According to DFT-r2SCAN, NbVO5 (space group P4/nmm) (+2% uniaxial strain along [001]) (remark: doubtful) has an electron band mass of 0.98 m₀.
At the DFT-PBEsol level, CeNF (space group #166) (shear strain of +1.8% between the [1-100] and [0001] directions) (remark: doubtful) shows an electron band mass of 6.28 m₀.
According to OFR2, InSbSSe2 (space group #156) (ε = +1% along [11-20], all other strain components zero) has an electron band mass of 0.18 m₀.
According to HSE06+D3, Ge2H4O2SSe (space group #7) has an electron band mass of 0.69 m₀.
According to DFT-r2SCAN, BaPbCl4 (space group P4/mmm) has an electron band mass of 0.46 m₀.
According to DFT-HSE06, Pb3Mg3Se5Te (space group #156) has an electron band mass of 0.75 m₀.
At the DFT-HSE06 level, HgCu2SiSeS2Te (space group #8) (+3% strain applied along the [001] axis) shows an electron band mass of 0.16 m₀.
At the TASK level, SrBaO4 (space group #12) (at p = 12 GPa) shows an electron band mass of 0.55 m₀.
According to DFT-r2SCAN, a two-dimensional structure of Ge3S4Se2 (remark: doubtful: the gap is so narrow that the bands may be inverted) has an electron band mass of 0.28 m₀.
At the HSE06+D3(BJ) level, C7H4NiO2S7 (space group #15) (at p = 1 GPa) shows an electron band mass of 3.39 m₀.
At the DFT-HSE06 level, CO2 (space group Cmce) (at 2 GPa) shows an electron band mass of 0.75 m₀.
At the DFT-PBEsol level, Bi2AlS4Cl (space group C2/m) shows an electron band mass of 0.35 m₀.
At the WC level, SnIn2F6 (space group #12) shows an electron band mass of 0.57 m₀.
According to mBJ, YAgO2 (space group P63/mmc) has an electron band mass of 0.69 m₀.
According to HISS, CdAg2GeTe3Se (space group #8) has an electron band mass of 0.10 m₀.
At the DFT-HSE06 level, MgSn2Pb3S6 (space group #12) shows an electron band mass of 0.17 m₀.
At the DFT-PBEsol level, Sc3BN4 (space group #44) (remark: doubtful) shows an electron band mass of 0.50 m₀.
At the vdW-DF3-opt2 level, C8H5ClN4 (space group #2) shows an electron band mass of 1.82 m₀.
According to DFT-r2SCAN, Zr3TiO8 (space group P-43m) (-2.4% biaxial strain in the (001) plane) has an electron band mass of 2.27 m₀.
According to DFT (LDA), beta-PbO (space group #57) (+1.6% strain applied along the [001] axis) has an electron band mass of 0.37 m₀.
According to rVV10, C16H6Cl2N4 (space group P21/c) (at 6 GPa) has an electron band mass of 1.48 m₀.
At the rVV10 level, C10H6B2F4N4 (space group #12) shows an electron band mass of 3.50 m₀.
According to LDA+U, C20H8I2Mn2O8S2 (space group #2) has an electron band mass of 2.67 m₀.
At the r2SCAN+D3(BJ) level, Ga2In2SSe3 (space group #6) (biaxially strained by -3.6% in the (001) plane, cell otherwise fixed) (remark: doubtful) shows an electron band mass of 0.26 m₀.